First-principles data

Q: What does PBEsol give for ZrSiO in P4/nmm, #129?
A: The net magnetic moment is 0.00 μB per atom.